At the DFT (r2SCAN) level, YScB2N4 (space group R-3m) shows a formation energy of -1.55 eV/atom.
At the DFT-PBEsol level, cubic MgBe$_{3}$ intermetallic (space group Pm$\bar{3}$m, no. 221) shows a formation energy of 0.45 eV/atom.